Computed values

Na2Ni3Ge5 (Ibam), (010) surface / r2SCAN / adsorption energy of intact H2O (r²SCAN) -0.52 eV
LiSi8As3 (P21/m), (001) surface / r2SCAN / adsorption energy of intact H2O (r²SCAN) -1.07 eV
Ti2TaAuHgC2(001) slab (P2/m) / r2SCAN / adsorption energy of intact H2O (r²SCAN) -0.29 eV
Hf12Re5Os4Au5(001) slab (C2/m) / r2SCAN / adsorption energy of intact H2O (r²SCAN) -1.25 eV
LiMgMnIn12Ga2As16 (Fmm2), (010) surface / r2SCAN / adsorption energy of intact H2O (r²SCAN) -0.78 eV
KAlSi (P4/nmm), (001) surface / r2SCAN / adsorption energy of intact H2O (r²SCAN) -0.63 eV
Pd3In2P(010) slab (Cmcm) / r2SCAN / adsorption energy of intact H2O (r²SCAN) -0.54 eV
Co2GeSi(101) slab (P2_1) / r2SCAN / adsorption energy of intact H2O (r²SCAN) -0.27 eV
HfNbC2 (P4/nmm), (110) surface / r2SCAN / adsorption energy of intact H2O (r²SCAN) -0.74 eV
Ta6Au5C4(0001) slab (P-3m1) / r2SCAN / adsorption energy of intact H2O (r²SCAN) -0.29 eV
Mn2FeN3(001) slab (I4/mmm) / r2SCAN / adsorption energy of intact H2O (r²SCAN) -0.40 eV
Ni13Pt11(0001) slab (P-3m1) / r2SCAN / adsorption energy of intact H2O (r²SCAN) -0.57 eV
CoNi9 (Cmcm), (010) surface / r2SCAN / adsorption energy of intact H2O (r²SCAN) -0.53 eV
Na2P(0001) slab (P-6m2) / r2SCAN / adsorption energy of intact H2O (r²SCAN) -0.90 eV
vanadium(IV) sulfide(001) slab (I-4m2) / r2SCAN / adsorption energy of intact H2O (r²SCAN) -0.48 eV
Hf9Si8N16(0001) slab (P6_3/mcm) / r2SCAN / adsorption energy of intact H2O (r²SCAN) -0.15 eV
Zr14N15(0001) slab (P-3m1) / r2SCAN / adsorption energy of intact H2O (r²SCAN) -0.40 eV
Ta6Au7C4(0001) slab (R3m) / r2SCAN / adsorption energy of intact H2O (r²SCAN) -0.27 eV
MoCoIr2 (Cmcm), (010) surface / r2SCAN / adsorption energy of intact H2O (r²SCAN) -0.47 eV
Rh2Ir2Si3Sb(100) slab (P2_1/c) / r2SCAN / adsorption energy of intact H2O (r²SCAN) -0.17 eV
pentavanadium octasulfide(100) slab (C2/m) / r2SCAN / adsorption energy of intact H2O (r²SCAN) -0.97 eV
Ni5Pt10CuZn3Al (Pm), (11-3) surface / r2SCAN / adsorption energy of intact H2O (r²SCAN) -0.64 eV
Pd19Tl5(001) slab (Pmm2) / r2SCAN / adsorption energy of intact H2O (r²SCAN) -0.45 eV
Al2BiSb(11-20) slab (R3m) / r2SCAN / adsorption energy of intact H2O (r²SCAN) -1.01 eV